Within PBEsol on HSE06 geometries, the $\mathrm{W_{Hf}}$-$\mathrm{O_{i}}$ complex in monoclinic HfO$_{2}$ (P2$_{1}$/c) (-1 charge state, S = 1/2, symmetry close to C1) is found to have a total hafnium spin population of 0.04 electrons, a total oxygen spin population of 0.25 electrons and a total tungsten spin population of 0.70 electrons. The reaction O-Fe(C5H5)* + H2 → O-FeH* + CpH (co-reactant's ligand exchange; following O-H* + FeCp2 → O-Fe(C5H5)* + CpH; the grafted Fe is bonded to one O and one OH of the surface) on α-cristobalite SiO2(101) with 4.9 single silanols per nm² (1.63 nm² cell) was studied in rev-vdW-DF2//r2SCAN+rVV10 (remark: not checked against measurements), where its adsorption energy of the reactant before it reacts (negative values mean binding) equals -0.02 eV, its reaction energy from separated reactants to separated products equals 1.26 eV, its E(adsorbed products) − E(separated reactants), before desorption equals 0.24 eV and its product desorption energy equals 1.02 eV.